First-principles data

CuAl in C2/m, atomic site-swapping disorder, long-range order parameter 0.76, where 1 is ordered and 0 random
functional: PBEsol
calculated density: 5.45 g/cm³
volume dilatation referred to a perfect lattice of as many sites (uncertain by no less than 0.5 percentage points): 1.3 %

Y-substituted m-phase HfO2 (P21/c) with an Y cation fraction of 6.25% and a compensating O-vacancy fraction of 1.56%, clamped to the polar phase's (111) plane at +2% biaxial strain, in its own lowest orientation, one quasi-random Hf30Y2O63 cell
functional: r2SCAN+rVV10
theoretical density: 10.124 g/cm³
effective frequency of the polar phonons: 335 1/cm

solid W(C3H5N)(MeCN)Cl4 (C3H5N has SMILES C=CC[N-2]), molecular crystal, space group P21, 2 formula units per primitive cell, an ordered model of a disordered crystal
functional: rev-vdW-DF2
density ρ: 2.555 g/cm³
unique-axis length: 7.420 Å
lowest zone-centre optical phonon wavenumber: 20 1/cm

HfO2 (Pca2₁) doped with Ce at 6.25% of the cation sublattice, (111) film at -3% biaxial strain, one quasi-random Hf30Ce2O64 cell
functional: r2SCAN+rVV10
theoretical density: 10.634 g/cm³
effective frequency of the polar phonons: 318 1/cm

monoclinic (P21/c) ZrO2 with Er on 12.5% of the cation sites and compensating vacancies on 3.12% of the O sites, stress-free, one quasi-random Zr28Er4O62 cell
functional: r2SCAN+rVV10
theoretical density: 6.139 g/cm³
effective frequency of the polar phonons: 338 1/cm

solid Cu2(C10H21N2)2 (C10H21N2 has SMILES CCC(C)N=C(C)[N-]C(C)CC), molecular crystal, space group C2/c, 2 formula units per primitive cell, an ordered model of a disordered crystal
functional: rev-vdW-DF2
remark: the crystal's structure is less sure, from a coarse mesh
density ρ: 1.321 g/cm³
unique-axis length: 10.853 Å

Ca-substituted m-phase ZrO2 (P21/c) with a Ca cation fraction of 3.12% and a compensating O-vacancy fraction of 1.56%, clamped to the polar phase's (001) plane at +3% biaxial strain, in its own lowest orientation, one quasi-random Zr31CaO63 cell
functional: r2SCAN+rVV10
theoretical density: 5.620 g/cm³
effective frequency of the polar phonons: 338 1/cm

SiO2 glass with six Si atoms per OH group (represented by Si36O75H6), over 5 cells of 117 atoms
functional: r2SCAN+rVV10
remark: the glass is a bond-switching model
density: 2.19 g/cm³